Simulation summary

- Pd<sub>3</sub>Al (space group No. 71): r2SCAN+rVV10 theoretical electronic band gap 0.00 eV
- Zn2Si2P3Sb (space group C2): HSE06 hybrid DFT theoretical smallest direct gap 1.582 eV
- ScRhZn<sub>4</sub> (space group No. 216), +2.4% uniaxial strain along [001]: DFT (PBEsol) E<sub>strained</sub> − E<sub>unstrained</sub> 5.254 meV/atom, σ<sub>uniaxial</sub> (tensile > 0) 4.910 GPa
- CuYSe<sub>2</sub> (space group No. 156): HSE06 hybrid DFT (remark: doubtful: it includes the strain energy of another functional's geometry) enthalpy of formation -1.20 eV per atom
- TaNbVSi6 (space group P2): DFT (PBEsol) bulk modulus K 189 GPa
- CaMg<sub>3</sub>SnN<sub>4</sub> (space group No. 8): r2SCAN meta-GGA theoretical electronic band gap 1.34 eV
- Ca2MoO5 (space group C2): LDA+U theoretical smallest direct gap 3.316 eV
- HgHfPd (space group No. 129): DFT (PBEsol) density of states within about 0.2 eV of the Fermi energy 0.508 states/eV per atom, Voigt–Reuss–Hill shear modulus 36.47 GPa, Young's modulus (Voigt–Reuss–Hill average) 98.75 GPa, elastic constant C<sub>11</sub> 163.3 GPa, elastic constant C<sub>12</sub> 100.7 GPa, elastic constant C<sub>13</sub> 92.91 GPa